Simulation summary

Formula & System & Method & Remark & Result \\
\hline
free-standing (111) slab of monoclinic (P21/c) ZrO₂ with 6 cation layers & bare, doped with 2 N for O and 1 O vacancy per 49 Å² cell, dopants in the outermost cation layer & one-shot HSE06 on r2SCAN+rVV10 orbitals and geometries & not checked against measurements; the k-mesh can miss a band edge & E_vac − E_VBM at the surface closest to the dopants 6.64 eV; ionization potential on the side away from the dopants 7.31 eV; χ (dopant-side surface) 1.98 eV; EA (far face) 2.66 eV; theoretical bandgap energy (counting any surface states) 4.66 eV \\
free-standing Hf₀.₅Zr₀.₅O₂ slab (parent phase: non-polar orthorhombic Pbcn, orientation: (011), cation layers: 8) & cations ordered in alternating Hf and Zr planes, 2 H₂O added to each face of the 38 Å² surface cell, Miller indices for a 4.9 × 5.7 × 5.2 Å cell & r2SCAN+rVV10 & not checked against measurements; it may have no barrier to the lower form; sensitive to the arrangement of H; only metastable; the k-mesh can miss a band edge & ionization potential (IP) at the face with the higher vacuum level 7.21 eV; ionization potential (IP) at the face with the lower vacuum level 7.09 eV; depth of the conduction band minimum below the higher of the two surface vacuum levels 2.02 eV; EA (lower-vacuum-level face) 1.90 eV; theoretical bandgap energy (counting any surface states) 5.19 eV \\
free-standing 8-cation-layer film of hexagonal P-3m1 La₂O₃ with (101̄0) faces & orientation given in the axes of a 3.9 × 3.9 × 6.1 Å cell, both faces clean & r2SCAN+rVV10 & the same calculation in HSE06 missed its lab check; the k-mesh can miss a band edge & bulk-based ionization potential (IP) of the surface with higher E_vac 5.67 eV; ionisation energy I from bulk Ev at the face with lower E_vac 5.64 eV \\
a free-standing (-111) film of 6 cation layers cut from monoclinic (P21/c) HfO2 & with 2 H2O taken up on each face, doped with 2 N for O and 1 O vacancy per 44 Å² cell, dopants in the middle layers & r2SCAN+rVV10 & not checked against measurements; sensitive to the arrangement of H; the k-mesh can miss a band edge & ionization potential (IP) at the face with the higher vacuum level 6.52 eV; ionization potential (IP) at the face with the lower vacuum level 6.21 eV; depth of the conduction band minimum below the higher of the two surface vacuum levels 3.00 eV; EA (lower-vacuum-level face) 2.69 eV; theoretical bandgap energy (counting any surface states) 3.52 eV \\
a free-standing (001) film of 6 cation layers cut from polar orthorhombic (Pca21) Hf0.5Zr0.5O2 & polar axis c, Hf and Zr in alternate planes, 1×2 cell, with 2 × (OH⁻ added on the positive face and H⁺ added on the negative face), doped with 2 Dy for Hf and 1 O vacancy per 53 Å² cell, dopants in the outermost cation layer at the polarization's negative face & one-shot HSE06 on r2SCAN+rVV10 orbitals and geometries & not checked against measurements; includes a lasting rearrangement of the host; sensitive to the arrangement of H; the k-mesh can miss a band edge; 4f levels left out & ionization potential of the positively poled surface 7.52 eV; ionization energy (IE) at the face with negative polarization charge 7.33 eV; Eea (positively polarised face) 2.21 eV; electron affinity of the negative polar surface 2.02 eV; theoretical bandgap energy (counting any surface states) 5.31 eV \\
a free-standing (-111) film of 6 cation layers cut from monoclinic (P21/c) Hf0.5Zr0.5O2 & Hf and Zr in alternate planes, with 2 H2O taken up on each face, doped with 1 Si for Hf per 44 Å² cell, dopants in the second cation layer at the face with the higher vacuum level before doping & r2SCAN+rVV10 & not checked against measurements; sensitive to the arrangement of H; the k-mesh can miss a band edge & ionization energy of the face with the higher pre-doping vacuum level 5.94 eV; surface ionization energy, face with the lower undoped-film vacuum level 6.57 eV; EA, face with the higher undoped vacuum level 1.77 eV; EA at the face with the lower vacuum level prior to doping 2.40 eV; theoretical bandgap energy (counting any surface states) 4.17 eV \\
unsupported 6-cation-layer ZrO₂ (001) slab cleaved from the antipolar Pbca phase & indexing cell: 10.1 × 5.3 × 5.1 Å, surfaces: bare, defects per 53 Å² cell: 2 Y_Zr and 1 V_O, dopant position: second cation layer & one-shot HSE06 on r2SCAN+rVV10 orbitals and geometries & not checked against measurements; the k-mesh can miss a band edge & E_vac − E_VBM at the surface closest to the dopants 8.55 eV; ionization potential on the side away from the dopants 7.46 eV; χ (dopant-side surface) 3.77 eV; EA (far face) 2.68 eV; theoretical bandgap energy (counting any surface states) 4.78 eV \\
free-standing (1̄11) slab of monoclinic (P21/c) Hf₀.₅Zr₀.₅O₂ with 6 cation layers & Hf/Zr alternating plane by plane, clean surfaces, 2 substitutional Ga at Hf sites with 1 O vacancy in a 44 Å² lateral cell, dopants in the surface cation layer & one-shot HSE06 on r2SCAN+rVV10 orbitals and geometries & not checked against measurements; the k-mesh can miss a band edge & E_vac − E_VBM at the surface closest to the dopants 7.74 eV; ionization potential on the side away from the dopants 7.59 eV; χ (dopant-side surface) 2.64 eV; EA (far face) 2.49 eV; theoretical bandgap energy (counting any surface states) 5.10 eV \\
a free-standing (111) film of 6 cation layers cut from polar orthorhombic (Pca21) ZrO2 & polar axis c, with 1 × (OH⁻ added on the positive face and H⁺ added on the negative face), doped with 2 Gd for Zr and 1 O vacancy per 46 Å² cell, dopants in the middle layers & r2SCAN+rVV10 & not checked against measurements; the doped film is only metastable; sensitive to the arrangement of H; the k-mesh can miss a band edge; 4f levels left out & ionization potential of the positively poled surface 6.53 eV; ionization energy (IE) at the face with negative polarization charge 5.54 eV; Eea (positively polarised face) 2.83 eV; electron affinity of the negative polar surface 1.83 eV; theoretical bandgap energy (counting any surface states) 3.70 eV \\
a free-standing (010) film of 6 cation layers cut from polar orthorhombic (Pca21) Hf0.5Zr0.5O2 & polar axis c, Hf and Zr in alternate planes, 2×1 cell, bare, doped with 2 Gd for Hf and 1 O vacancy per 53 Å² cell, dopants in the outermost cation layer & r2SCAN+rVV10 & not checked against measurements; the k-mesh can miss a band edge; 4f levels left out & E_vac − E_VBM at the surface closest to the dopants 6.30 eV; ionization potential on the side away from the dopants 8.08 eV; χ (dopant-side surface) 2.49 eV; EA (far face) 4.27 eV; theoretical bandgap energy (counting any surface states) 3.80 eV \\
free-standing TiO₂ in the rutile structure (P42/mnm, (110) slab, thickness = 4 cation layers) & p(2×1), both faces with 1 O replaced by 2 Cl apiece, per 38 Å² cell & one-shot HSE06 on r2SCAN+rVV10 orbitals and geometries & this method missed its lab check; the k-mesh can miss a band edge & E_vac − E_VBM(bulk) averaged over both surfaces 8.80 eV \\
a free-standing (-111) film of 6 cation layers cut from monoclinic (P21/c) Hf0.5Zr0.5O2 & Hf and Zr in alternate planes, with 2 H2O taken up on each face, doped with 1 Ti for Hf per 44 Å² cell, dopants in the outermost cation layer at the face with the higher vacuum level before doping & r2SCAN+rVV10 & not checked against measurements; sensitive to the arrangement of H; the k-mesh can miss a band edge & ionization energy of the face with the higher pre-doping vacuum level 6.66 eV; surface ionization energy, face with the lower undoped-film vacuum level 6.51 eV; EA, face with the higher undoped vacuum level 3.19 eV; EA at the face with the lower vacuum level prior to doping 3.03 eV; theoretical bandgap energy (counting any surface states) 3.47 eV \\
free-standing GeO₂ in the rutile structure (P42/mnm, (110) slab, thickness = 4 cation layers) & 2×1 supercell, 2 HF adsorbed on each surface per 36 Å² cell & one-shot HSE06 on r2SCAN+rVV10 orbitals and geometries & not checked against measurements; sensitive to the arrangement of H; the k-mesh can miss a band edge & mean ionization potential (IP) of the top and bottom surfaces 9.26 eV; electron affinity χ (two-surface average) 5.08 eV; theoretical bandgap energy (counting any surface states) 4.18 eV \\
freestanding (101)-oriented tetragonal ZrO₂ (P42/nmc) thin film with a thickness of 6 cation layers & indexed on a 3.6 × 3.6 × 5.2 Å cell, with 2 H2O taken up on each face, doped with 2 Al for Zr and 1 O vacancy per 45 Å² cell, dopants in the second cation layer & one-shot HSE06 on r2SCAN+rVV10 orbitals and geometries & not checked against measurements; includes a lasting rearrangement of the host; sensitive to the arrangement of H; the k-mesh can miss a band edge & E_vac − E_VBM at the surface closest to the dopants 6.74 eV; ionization potential on the side away from the dopants 7.70 eV; χ (dopant-side surface) 1.66 eV; EA (far face) 2.63 eV; theoretical bandgap energy (counting any surface states) 5.08 eV \\
unsupported 6-cation-layer ZrO₂ (001) slab cleaved from the antipolar Pbca phase & indexed to lattice parameters 10.1, 5.3 and 5.1 Å, clean slab, each 53 Å² surface cell containing 1 O vacancy and 2 La on outermost-layer Zr sites & r2SCAN+rVV10 & not checked against measurements; the k-mesh can miss a band edge & E_vac − E_VBM at the surface closest to the dopants 5.73 eV; ionization potential on the side away from the dopants 6.98 eV; χ (dopant-side surface) 2.13 eV; EA (far face) 3.38 eV; theoretical bandgap energy (counting any surface states) 3.60 eV \\
free-standing (111) slab of polar orthorhombic (Pca21) HfO₂ with 6 cation layers & polar c axis, 1×2 cell, 2 OH⁻ on the P+ face and 2 H⁺ on the P− face, 2 La_Hf + 1 V_O per 90 Å² cell, La in the outermost cation layer of the P+ face & r2SCAN+rVV10 & not checked against measurements; sensitive to the arrangement of H; the k-mesh can miss a band edge & ionization potential of the positively poled surface 6.41 eV; ionization energy (IE) at the face with negative polarization charge 6.30 eV; Eea (positively polarised face) 1.68 eV; electron affinity of the negative polar surface 1.57 eV; theoretical bandgap energy (counting any surface states) 4.73 eV \\
unsupported MgO(100) film (NaCl structure, Fm-3m, 7 cation layers) & 3×3 cell, bare, 1 Be_Mg per 79 Å² cell, dopants in the second cation layer & r2SCAN+rVV10 & not checked against measurements; the k-mesh can miss a band edge & E_vac − E_VBM at the surface closest to the dopants 5.17 eV; ionization potential on the side away from the dopants 5.48 eV; χ (dopant-side surface) 1.19 eV; EA (far face) 1.50 eV; theoretical bandgap energy (counting any surface states) 3.98 eV \\
free-standing (001) slab of polar orthorhombic (Pca21) ZrO₂ with 6 cation layers & c as the polar axis, (1×2) cell, adsorbates: 2 OH⁻ (positive face) and 2 H⁺ (negative face), defects per 53 Å² cell: 1 Mg_Zr and 1 V_O, dopant site: outermost cation layer at the negative polar face & one-shot HSE06 on r2SCAN+rVV10 orbitals and geometries & not checked against measurements; sensitive to the arrangement of H; the k-mesh can miss a band edge & ionization potential of the positively poled surface 7.22 eV; ionization energy (IE) at the face with negative polarization charge 7.35 eV; Eea (positively polarised face) 2.23 eV; electron affinity of the negative polar surface 2.36 eV; theoretical bandgap energy (counting any surface states) 4.99 eV \\
free-standing (100) slab of polar orthorhombic (Pca21) Hf₀.₅Zr₀.₅O₂ with 6 cation layers & polar axis c, Hf and Zr in alternate planes, 1×2 cell, bare, doped with 1 Ta for Hf and 1 N for O per 51 Å² cell, dopants in the second cation layer at the face with the lower vacuum level before doping & one-shot HSE06 on r2SCAN+rVV10 orbitals and geometries & not checked against measurements; the doped film is only metastable; the k-mesh can miss a band edge & ionization energy of the face with the higher pre-doping vacuum level 8.36 eV; surface ionization energy, face with the lower undoped-film vacuum level 8.09 eV; EA, face with the higher undoped vacuum level 3.32 eV; EA at the face with the lower vacuum level prior to doping 3.05 eV; theoretical bandgap energy (counting any surface states) 5.04 eV \\
free-standing (111) slab of monoclinic (P21/c) ZrO₂ with 6 cation layers & unpassivated, 1 Si on Zr sites per 49 Å² surface cell, dopants in the subsurface cation layer & r2SCAN+rVV10 & not checked against measurements; the k-mesh can miss a band edge & E_vac − E_VBM at the surface closest to the dopants 6.84 eV; ionization potential on the side away from the dopants 6.86 eV; χ (dopant-side surface) 2.80 eV; EA (far face) 2.82 eV; theoretical bandgap energy (counting any surface states) 4.04 eV \\
wurtzite AlN (101̄0) slab model (space group P63mc, 6 cation layers, no substrate) & bare 3×2 supercell of 92 Å² with 1 Sc substituting for Al, dopants in the surface cation layer & one-shot HSE06 on r2SCAN+rVV10 orbitals and geometries & not checked against measurements; the k-mesh can miss a band edge & E_vac − E_VBM at the surface closest to the dopants 5.87 eV; ionization potential on the side away from the dopants 6.45 eV; χ (dopant-side surface) 2.08 eV; EA (far face) 2.65 eV; theoretical bandgap energy (counting any surface states) 3.79 eV \\
free-standing (100) slab of polar orthorhombic (Pca21) HfO₂ with 6 cation layers & polar axis c, 1×2 cell, bare, 2 Lu for Hf and 1 O vacancy per 51 Å² cell, dopants in the middle layers & one-shot HSE06 on r2SCAN+rVV10 orbitals and geometries & not checked against measurements; the doped film is only metastable; the k-mesh can miss a band edge; 4f levels left out & ionization potential (IP) at the face with the higher vacuum level 8.45 eV; ionization potential (IP) at the face with the lower vacuum level 8.08 eV; depth of the conduction band minimum below the higher of the two surface vacuum levels 3.32 eV; EA (lower-vacuum-level face) 2.95 eV; theoretical bandgap energy (counting any surface states) 5.12 eV \\
free-standing (001) slab of monoclinic (P21/c) HfO₂ with 6 cation layers & 2×1 cell, bare faces, 1 calcium in place of hafnium and 1 oxygen vacancy per 53 Å² cell, dopants in the middle layers & one-shot HSE06 on r2SCAN+rVV10 orbitals and geometries & not checked against measurements; the k-mesh can miss a band edge & ionization potential (IP) at the face with the higher vacuum level 8.18 eV; ionization potential (IP) at the face with the lower vacuum level 7.90 eV; depth of the conduction band minimum below the higher of the two surface vacuum levels 3.23 eV; EA (lower-vacuum-level face) 2.95 eV; theoretical bandgap energy (counting any surface states) 4.95 eV \\
unsupported AlN(100) film (NaCl structure, Fm-3m, 8 cation layers) & 2×2 supercell, 2 H₂O adsorbed on each surface per 32 Å² cell & one-shot HSE06 on r2SCAN+rVV10 orbitals and geometries & not checked against measurements; it may have no barrier to the lower form; sensitive to the arrangement of H; only metastable; the k-mesh can miss a band edge & mean ionization potential (IP) of the top and bottom surfaces 2.06 eV; electron affinity χ (two-surface average) 0.75 eV; theoretical bandgap energy (counting any surface states) 1.31 eV \\
free-standing TiO₂ in the rutile structure (P42/mnm, (110) slab, thickness = 6 cation layers) & 2x1 cell, bare film, La-doped at 2 Ti sites with 1 O vacancy, cell area 38 Å², dopants in the 2nd cation layer & one-shot HSE06 on r2SCAN+rVV10 orbitals and geometries & not checked against measurements; the k-mesh can miss a band edge & E_vac − E_VBM at the surface closest to the dopants 8.42 eV; ionization potential on the side away from the dopants 8.39 eV \\
free-standing (001) slab of monoclinic (P21/c) ZrO₂ with 6 cation layers & 2x1 cell, bare film, Ca-doped at 1 Zr sites with 1 O vacancy, cell area 54 Å², dopants in the 2nd cation layer & one-shot HSE06 on r2SCAN+rVV10 orbitals and geometries & not checked against measurements; includes a move of the O vacancy to the surface; the k-mesh can miss a band edge & E_vac − E_VBM at the surface closest to the dopants 7.70 eV; ionization potential on the side away from the dopants 8.86 eV; χ (dopant-side surface) 2.32 eV; EA (far face) 3.48 eV; theoretical bandgap energy (counting any surface states) 5.38 eV \\
a free-standing (100) film of 6 cation layers cut from polar orthorhombic (Pca21) HfO2 & polar axis c, 1×2 cell, bare, doped with 2 Sc for Hf and 1 O vacancy per 51 Å² cell, dopants in the outermost cation layer & r2SCAN+rVV10 & not checked against measurements; the k-mesh can miss a band edge & E_vac − E_VBM at the surface closest to the dopants 7.25 eV; ionization potential on the side away from the dopants 7.67 eV; χ (dopant-side surface) 3.00 eV; EA (far face) 3.42 eV; theoretical bandgap energy (counting any surface states) 4.25 eV \\
suspended 6-cation-layer-thick TiO₂ membrane cut parallel to the (101) plane of anatase (I41/amd) & dopants in the surface cation layer: 1 Al for Ti and 1 interstitial H in a bare 2×1 cell of 39 Å² & one-shot HSE06 on r2SCAN+rVV10 orbitals and geometries & not checked against measurements; the k-mesh can miss a band edge & E_vac − E_VBM at the surface closest to the dopants 7.83 eV; ionization potential on the side away from the dopants 8.40 eV \\
a free-standing (-111) film of 6 cation layers cut from monoclinic (P21/c) Hf0.5Zr0.5O2 & Hf and Zr in alternate planes, bare, doped with 1 La for Hf and 1 F for O per 44 Å² cell, dopants in the outermost cation layer & one-shot HSE06 on r2SCAN+rVV10 orbitals and geometries & not checked against measurements; the k-mesh can miss a band edge & E_vac − E_VBM at the surface closest to the dopants 6.66 eV; ionization potential on the side away from the dopants 7.58 eV; χ (dopant-side surface) 1.53 eV; EA (far face) 2.45 eV; theoretical bandgap energy (counting any surface states) 5.14 eV \\
free-standing (001) slab of monoclinic (P21/c) HfO₂ with 6 cation layers & 2×1 cell, bare faces, 2 samarium in place of hafnium and 1 oxygen vacancy per 53 Å² cell, dopants in the middle layers & r2SCAN+rVV10 & not checked against measurements; the doped film is only metastable; the k-mesh can miss a band edge; 4f levels left out & ionization potential (IP) at the face with the higher vacuum level 7.42 eV; ionization potential (IP) at the face with the lower vacuum level 6.86 eV; depth of the conduction band minimum below the higher of the two surface vacuum levels 3.77 eV; EA (lower-vacuum-level face) 3.21 eV; theoretical bandgap energy (counting any surface states) 3.65 eV \\